DFT results

Formula  Symmetry  Functional  Result
Lu-Os-Pd compound Lu$_2$OsPd  P4/mmm  r²SCAN  closest Lu–Os contact distance 2.87 angstrom; closest Lu–Pd contact distance 2.96 angstrom
InCuCsP$_6$O$_{18}$  P$\bar{1}$  r²SCAN+U  closest P–O contact distance 1.47 angstrom; closest Cu–O contact distance 1.94 angstrom; closest In–O contact distance 2.14 angstrom; closest Cs–O contact distance 3.00 angstrom
C$_7$H$_{10}$Al$_3$FNO$_{12}$P$_3$  P$\bar{1}$  r²SCAN+rVV10  closest H–C contact distance 1.08 angstrom; closest N–C contact distance 1.35 angstrom; closest P–O contact distance 1.50 angstrom; closest Al–O contact distance 1.72 angstrom; closest Al–F contact distance 1.86 angstrom
C$_7$H$_{12}$N$_{12}$O$_4$S  P$\bar{1}$  r²SCAN+rVV10  closest H–O contact distance 0.96 angstrom; closest H–N contact distance 1.03 angstrom; closest C–H contact distance 1.09 angstrom; closest O–N contact distance 1.24 angstrom; shortest N–N distance 1.30 angstrom; closest C–N contact distance 1.33 angstrom
PdCuZn  I4mm  r²SCAN  closest Cu–Zn contact distance 2.51 angstrom; closest Pd–Zn contact distance 2.60 angstrom
ordered LiIn$_{0.5}$Ga$_{0.5}$O$_2$  P2/m  r²SCAN  closest Ga–O contact distance 2.01 angstrom; closest Li–O contact distance 2.14 angstrom; closest In–O contact distance 2.15 angstrom
Y-Ru-In compound YRuIn$_2$  Cmcm  r²SCAN  closest Ru–In contact distance 2.77 angstrom; closest Y–Ru contact distance 2.92 angstrom
Ti-Mn-Pt compound Ti$_5$MnPt$_6$  Immm  r²SCAN  closest Ti–Pt contact distance 2.76 angstrom; closest Mn–Pt contact distance 2.77 angstrom
La$_2$O$_2$S  P6$_3$/mmc  r²SCAN  closest La–O contact distance 2.42 angstrom; closest La–S contact distance 3.08 angstrom
C$_{24}$H$_{26}$N$_2$O$_{14}$Zn$_2$  P$\bar{1}$  r²SCAN+rVV10  closest H–O contact distance 0.98 angstrom; closest H–C contact distance 1.08 angstrom; closest C–O contact distance 1.23 angstrom; closest N–C contact distance 1.34 angstrom; shortest C–C distance 1.38 angstrom; closest Zn–O contact distance 1.95 angstrom
K$_3$TlMn$_2$Cl$_9$ (potassium thallium manganese chloride)  P$\bar{3}$m1  r²SCAN+U+rVV10  closest Mn–Cl contact distance 2.44 angstrom; closest Tl–Cl contact distance 2.77 angstrom; closest K–Cl contact distance 3.40 angstrom
La6SnS5  C2/m  r²SCAN+rVV10  closest La–S contact distance 2.90 angstrom; closest La–Sn contact distance 3.10 angstrom
Sc-Pt-Al compound Sc$_3$Pt$_3$Al$_8$  C2/m  r²SCAN  closest Pt–Al contact distance 2.48 angstrom; closest Sc–Al contact distance 2.93 angstrom
C12H12F4I2N2  P-1  r²SCAN+rVV10  closest C–H contact distance 1.09 angstrom; closest C–F contact distance 1.34 angstrom; shortest C–C distance 1.39 angstrom; closest C–N contact distance 1.47 angstrom; closest C–I contact distance 2.13 angstrom
CsNaCuAs (cesium sodium copper arsenide)  P2$_1$/m  r²SCAN+rVV10  closest Cu–As contact distance 2.32 angstrom; closest Na–As contact distance 2.94 angstrom; closest Cs–Na contact distance 3.60 angstrom
LaPd8Pt4  I4/mmm  r²SCAN  closest Pd–Pt contact distance 2.64 angstrom; shortest Pd–Pd distance 2.76 angstrom; closest La–Pd contact distance 3.16 angstrom